trigonal zinc(II) sulfide (ZnS) (No. 156), at a temperature of 300 K | r²SCAN | cutoff frequency for 50% of the phonon heat transport in 100 nm grains 74 cm^-1 | cutoff frequency for 90% of the phonon heat transport in 100 nm grains 142 cm^-1
YBi2O4Cl (P4/mmm), at 600 K | r²SCAN | cutoff frequency for 50% of the phonon heat transport in 100 nm grains 73 cm^-1 | cutoff frequency for 90% of the phonon heat transport in 100 nm grains 340 cm^-1